Within r2SCAN, phosphorus replacing oxygen (P(O)) (site 6 of 8) in aluminum tantalum niobium oxide Al2TaNbO8 [Cm] (doped with 4.17% phosphorus) is found to have a unit cell dimension a of 12.15 Å, a unit-cell parameter b of 3.766 Å, a lattice parameter c of 6.582 Å, an average bond length at the dopant site (2 nearest neighbors) of 2.341 Å and a lattice volume change on a per-atom basis of 1.936 %.
RuPtAl4 intermetallic [R-3m] was studied in r2SCAN, where its unit cell dimension a equals 4.138 Å, its lattice parameter c equals 20.46 Å, its mass per unit volume equals 6.635 g/cm3, its mean nearest-neighbour (NN) spacing equals 2.517 Å and its shortest interatomic distance equals 2.502 Å.
the iron nickel boride Fe3NiB4 [Imm2] was studied in PBEsol, where its unit cell dimension a equals 2.912 Å, its unit-cell parameter b equals 2.912 Å, its lattice parameter c equals 14.66 Å, its mass per unit volume equals 7.198 g/cm3, its mean nearest-neighbour (NN) spacing equals 1.948 Å and its average distance from Ni to its 7 nearest neighbors equals 2.125 Å.
Within r2SCAN, Sc2Ru4GaIn intermetallic [P4/mmm] is found to have a unit cell dimension a of 4.464 Å, a lattice parameter c of 6.293 Å, a mass per unit volume of 8.986 g/cm3, a mean nearest-neighbour (NN) spacing of 2.705 Å and an average distance from In to its 8 nearest neighbors of 2.787 Å.
Within r2SCAN, indium replacing zinc (In(Zn)) (next to 12 Zn) in TaZn7 intermetallic [Fm-3m] (1 of 28 replaced) is found to have a unit cell dimension a of 7.835 Å, an average bond length at the dopant site (12 nearest neighbors) of 2.849 Å and a lattice volume change on a per-atom basis of 1.635 %.
Within HSE06, tin replacing yttrium (Sn(Y)) in YAP (yttrium monoaluminate) (1 of 8 replaced) is found to have a unit cell dimension a of 5.327 Å, a unit-cell parameter b of 7.376 Å, a lattice parameter c of 5.168 Å, an average bond length at the dopant site (8 nearest neighbors) of 2.434 Å and a lattice volume change on a per-atom basis of 0.234 %.
Ti3Co2 [P4/mmm] was studied in PBEsol, where its unit cell dimension a equals 2.944 Å and its lattice parameter c equals 15.47 Å.
the magnesium gold germanide Mg5Au4Ge [P4/mmm] was studied in r2SCAN, where its unit cell dimension a equals 3.245 Å, its lattice parameter c equals 16.90 Å, its mass per unit volume equals 9.163 g/cm3, its mean nearest-neighbour (NN) spacing equals 2.839 Å and its shortest interatomic distance equals 2.828 Å.
Within r2SCAN, Ba2Zn2PSbO [P1] is found to have a unit cell dimension a of 4.193 Å, a unit-cell parameter b of 6.565 Å, a lattice parameter c of 7.063 Å, a mass per unit volume of 5.702 g/cm3, a mean nearest-neighbour (NN) spacing of 2.422 Å and an average distance from Sb to its 3 nearest neighbors of 2.707 Å.
Selenium replacing tellurium (Se(Te)) (site 2 of 2) in Y6As2PTe3 [P-1] (1 of 9 replaced) was studied in r2SCAN, where its unit cell dimension a equals 4.163 Å, its unit-cell parameter b equals 8.508 Å, its lattice parameter c equals 9.478 Å, its average bond length at the dopant site (6 nearest neighbors) equals 3.037 Å and its lattice volume change on a per-atom basis equals -1.027 %.
Indium replacing zinc (In(Zn)) (site 2 of 2) in cadmium mercury zinc selenide CdHgZn2Se4 [P1] (1 of 8 replaced) was studied in r2SCAN, where its unit cell dimension a equals 4.215 Å, its unit-cell parameter b equals 7.282 Å, its lattice parameter c equals 7.328 Å, its average bond length at the dopant site (4 nearest neighbors) equals 2.723 Å and its lattice volume change on a per-atom basis equals 2.627 %.
Within r2SCAN, titanium replacing zirconium (Ti(Zr)) in ZrAg2 intermetallic [I4/mmm] (1 of 9 replaced) is found to have a unit cell dimension a of 3.528 Å, a lattice parameter c of 9.014 Å, an average bond length at the dopant site (10 nearest neighbors) of 2.914 Å and a lattice volume change on a per-atom basis of -0.775 %.
Within HSE06, the magnesium cadmium sulfide MgCd2S3 [Immm] is found to have a unit cell dimension a of 3.801 Å, a unit-cell parameter b of 5.376 Å, a lattice parameter c of 11.42 Å, a mass per unit volume of 4.915 g/cm3, a mean nearest-neighbour (NN) spacing of 2.661 Å and a shortest interatomic distance of 2.633 Å.
Within r2SCAN, Ge11Si [C2] is found to have a unit cell dimension a of 12.64 Å, a unit-cell parameter b of 5.645 Å and a lattice parameter c of 8.004 Å.
Within r2SCAN, Ta3Mo13 [Amm2] is found to have a unit cell dimension a of 8.974 Å, a unit-cell parameter b of 6.364 Å and a lattice parameter c of 8.973 Å.
Within r2SCAN, the magnesium hafnium nitride MgHf3N [R-3m] is found to have a unit cell dimension a of 6.290 Å, a lattice parameter c of 7.678 Å, a mass per unit volume of 10.87 g/cm3, a mean nearest-neighbour (NN) spacing of 2.405 Å and an average distance from Mg to its 12 nearest neighbors of 3.141 Å.
Within r2SCAN, LaCo2BP [I4mm] is found to have a unit cell dimension a of 3.646 Å and a lattice parameter c of 10.90 Å.
Within r2SCAN, YAgAl [P-6m2] is found to have a unit cell dimension a of 4.608 Å and a lattice parameter c of 7.058 Å.
the tantalum molybdenum chromium nitride Ta3Mo2Cr3N4 [P4mm] was studied in r2SCAN, where its unit cell dimension a equals 3.016 Å and its lattice parameter c equals 15.06 Å.
Within r2SCAN, Pb substituting for In in TlCu2InCl6 [R-3] (1 in 4) is found to have a unit cell dimension a of 6.725 Å, a lattice parameter c of 21.91 Å, an average bond length at the dopant site (6 nearest neighbors) of 2.885 Å and a lattice volume change on a per-atom basis of 3.240 %.
Lead replacing scandium (Pb(Sc)) (site 3 of 3) in B-type scandium(III) oxide (1 of 12 replaced) was studied in r2SCAN, where its unit cell dimension a equals 13.35 Å, its unit-cell parameter b equals 3.229 Å, its lattice parameter c equals 8.079 Å, its average bond length at the dopant site (6 nearest neighbors) equals 2.316 Å and its lattice volume change on a per-atom basis equals 3.183 %.
Within PBEsol, the hafnium zirconium titanium oxide HfZrTi2O8 [I-4] is found to have a unit cell dimension a of 4.937 Å, a lattice parameter c of 10.37 Å, a mass per unit volume of 6.485 g/cm3, a mean nearest-neighbour (NN) spacing of 1.894 Å and an average distance from Ti to its 4 nearest neighbors of 1.847 Å.
Within r2SCAN, CsAuTe2Se [C2/c] is found to have a unit cell dimension a of 6.958 Å, a unit-cell parameter b of 13.66 Å and a lattice parameter c of 8.271 Å.
Nickel replacing carbon (Ni(C)) (2-fold site) in α-dimagnesium tricarbide (1 of 24 replaced) was studied in r2SCAN, where its unit cell dimension a equals 5.340 Å, its unit-cell parameter b equals 6.466 Å, its lattice parameter c equals 3.715 Å, its average bond length at the dopant site (2 nearest neighbors) equals 1.695 Å and its lattice volume change on a per-atom basis equals 2.426 %.